GW (G0W0@PBE) run on fluorite CdF2, -4.5% uniaxial strain parallel to [110] finished: theoretical electronic band gap = 5.45 eV; vs expt.: unstrained CdF2 (cubic fluorite, Fm-3m): band gap = 8.0 eV
PBE+D3(BJ) run on orthorhombic S8 Ta3 W1 (space group Imm2), +2.4% biaxial strain parallel to (010) finished: lattice parameter a = 3.347 Å, b lattice parameter = 23.28 Å, length of lattice vector c = 5.799 Å, density = 7.225 g/cm^3, nearest-neighbor distance averaged over all atoms = 2.461 Å, minimum first-shell distance around S = 2.436 Å
PBEsol run on MnFeCo3Ni3 (space group P-4m2), at 12 GPa finished: (V − V_0)/V_0 = -5.260 %
r2SCAN run on NaLaHfPbO6 (space group F-43m) finished: formation enthalpy = -2.57 eV/atom